antiperovskite MgCo3C, (110) surface plane, top layer a half layer of Co, then MgCoC
functional: r2SCAN meta-GGA
isotropic surface stress f (tensile positive): 1.4 N/m

ordered Mg0.5Hg0.5S (P3m1), vacancy on the Mg sublattice (V_{Mg})
functional: HSE06 hybrid DFT
remark: further charges may be stable
(+2/−2) charge transition level above the VBM: 0.88 eV
(+2/−2) charge transition level below the CBM: 0.85 eV

zinc-blende SiGe (F-43m), vacancy of Ge next to interstitial F, an ordered alloy
functional: HSE06 hybrid DFT
remark: v_Ge–F_i can rearrange into a lower defect
total magnetization for charge state q = -1: 2 μB
total magnetization for charge state q = -2: 1 μB

NbN0.5S0.5 (P-6m2), random alloy
functional: r2SCAN meta-GGA
average first-neighbour Nb–N interatomic distance: 2.33 angstrom
average first-neighbour Nb–S interatomic distance: 2.46 angstrom

monoclinic GaAlO3, O-site Cl (Cl_{O}), site 4i at 0.17 0 0.62, in the growth that favours it most
functional: r2SCAN with HSE06 band edges
remark: further charges may be stable
defect formation energy of the +1 charge state for E_F at the valence band edge: -1.32 eV
defect formation energy of the -1 charge state for E_F at the valence band edge: 9.04 eV

Sr2LaSbO6 (P21/c), (010) surface, ending in O over O and SrO, from the bulk band edges
functional: r2SCAN meta-GGA
electron affinity χ: 1.46 eV

ErIrGa (Pnma), Ga/Ir site exchange, charge: 0
functional: r2SCAN meta-GGA
antisite pair formation energy (nearby sites): 1.62 eV

La0.5Y0.5B4 (P4/mbm), disordered solid solution
functional: r2SCAN meta-GGA
ΔE_f: -0.63 eV/atom

La2GeI2 (R-3m), I-site Te (Te_{I})
functional: r2SCAN+rVV10 with HSE06 band edges
(0/−1) charge transition level above the VBM: 0.05 eV
(0/−1) charge transition level below the CBM: 0.65 eV

CaSnP (P4/nmm), (001) surface plane, top layer Ca, then P
functional: r2SCAN+rVV10
work function: 3.33 eV

B2 YIr (Pm-3m), (110) surface plane, top layer YIr, then YIr
functional: r2SCAN meta-GGA
isotropic surface stress f (tensile positive): 2.9 N/m

La3ZnO (Imma), (101) surface plane, top layer La2Zn2, then La
functional: r2SCAN+rVV10
work function: 2.48 eV

DyBi2O4I (P4/mmm), Bi-site Pb (Pb_{Bi})
functional: r2SCAN with HSE06 band edges
number of unpaired electrons per defect of charge +1: 0.00
number of unpaired electrons per defect of charge 0: 1
number of unpaired electrons per defect of charge -1: 0.00

YCu2 (Imma), Cu/Y site exchange, charge: 0
functional: r2SCAN meta-GGA
antisite pair formation energy (nearby sites): 2.86 eV

Zn0.25Mg0.75SiN2 (Pna2_1), disordered solid solution
functional: HSE06 hybrid DFT
calculated E_g^SOC: 5.28 eV
calculated smallest direct band-gap energy E_g,dir: 5.79 eV
calculated E_g bowing factor: 0.41 eV

Y0.5Al1.5O3 (R-3c), disordered solid solution
functional: HSE06 hybrid DFT
remark: The cell didn't keep the structure that is given, since its atoms moved up to 1.3 Å from their sites, so its values are those of a distorted form
calculated E_g^SOC: 6.11 eV

Nb3Sb2Te5 (I-43m), Te-site O (O_{Te}), site 12d at 0.25 0.5 0, in the growth that favours it most
functional: r2SCAN with HSE06 band edges
defect formation energy of the +1 charge state for E_F at the valence band edge: 2.80 eV
defect formation energy of the 0 charge state for E_F at the valence band edge: 3.21 eV
defect formation energy of the -1 charge state for E_F at the valence band edge: 4.06 eV
defect formation energy of the -2 charge state for E_F at the valence band edge: 5.26 eV

AgTi4(PO4)6 (P-1), (100) surface, ending in AgO (out of AgO2) over O, from the bulk band edges
functional: HSE06 hybrid DFT
valence band maximum below the vacuum level: 8.66 eV

Ba2SrTeO6 (R-3), (01-12) surface plane, top layer 2 O, then SrTe, from the bulk band edges
functional: r2SCAN meta-GGA
valence band maximum below the vacuum level: 5.22 eV

Sr3Ga2O6 (I4/mmm), (103) surface, ending in O over Sr, from the bulk band edges
functional: r2SCAN meta-GGA
electron affinity χ: 3.48 eV

ordered Mg0.5Zn0.5O (P3m1), (11-20) surface plane, top layer MgZnO2, then MgZnO2, from the bulk band edges
functional: HSE06 hybrid DFT
electron affinity χ: 3.08 eV

alpha-Al2O3 (R-3c), F on O's site next to interstitial H
functional: r2SCAN meta-GGA
remark: a lower state of F_O–H_i(+3) may be missing
(+3/+2) charge transition level above the VBM: -0.51 eV

lithium dysprosium tetraphosphate (C2/c), (110) surface plane, top layer a half layer of P2O4, then O, from the bulk band edges
functional: HSE06 hybrid DFT
remark: 4f levels left out
valence band maximum below the vacuum level: 9.50 eV

wurtzite gallium mononitride, Ca-Ca pair (Ca_{Ga}–Ca_{Ga})
functional: r2SCAN meta-GGA
remark: the host may rearrange around Ca_Ga–Ca_Ga(+1)
metastable (+1/0) charge transition level above the VBM: -0.17 eV

MoO3 (Cmcm), (110) surface, ending in O over Mo, from the bulk band edges
functional: HSE06 hybrid DFT
valence band maximum below the vacuum level: 8.63 eV
experiment: MoO3 (Pnma): ionisation energy 9.5 eV

B4C (Cm), B vacancy, site 2a at 0.69 0 0.81
functional: r2SCAN with HSE06 band edges
remark: further charges may be stable
(+1/0) charge transition level above the VBM: 0.54 eV
(+1/0) charge transition level below the CBM: 3.26 eV
(0/−1) charge transition level above the VBM: 1.35 eV
(0/−1) charge transition level below the CBM: 2.45 eV

orthorhombic Y2TiO5, Y antisite on the Ti site (Y_{Ti})
functional: r2SCAN with HSE06 band edges
number of unpaired electrons per defect of charge +2: 1
number of unpaired electrons per defect of charge +1: 0.00
number of unpaired electrons per defect of charge 0: 1
number of unpaired electrons per defect of charge -1: 0.00

In2AlSb3 (I-4m2), vacancy on the Al sublattice (V_{Al})
functional: r2SCAN+rVV10 with HSE06 band edges
remark: further charges may be stable
number of unpaired electrons per defect of charge +1: 0.00
number of unpaired electrons per defect of charge -2: 1
number of unpaired electrons per defect of charge -3: 0.00

TiSi2O6 (C2/c), Nd on Ti's site
functional: r2SCAN with HSE06 band edges
remark: further charges may be stable
ZPL (e⁻ capture at q = 0): 3.44 eV
reorganization energy for electron capture by the q = 0 defect: 1.16 eV
average vibrational quantum for electron capture by a centre of charge 0: 80 meV
Huang–Rhys factor (lower bound) for electron capture in the 0 charge state: 14.6
classical NMP barrier (e⁻ capture, initial charge state 0): 1.12 eV
emission peak energy for radiative electron capture in charge state 0: 2.28 eV

ordered In0.5Al0.5P (I-42d), neutral vacancy on the P sublattice (V_{P}), P-rich
functional: r2SCAN meta-GGA
E_f: 3.78 eV

TmP5 (P21/m), (010) surface, ending in P over P and P, from the bulk band edges
functional: HSE06 hybrid DFT
remark: 4f levels left out
electron affinity χ: 4.94 eV

Sr14Al8Ge3 (R-3), (10-11) surface plane, top layer SrAl (out of Sr3Al2), then Al
functional: r2SCAN meta-GGA
work function: 2.66 eV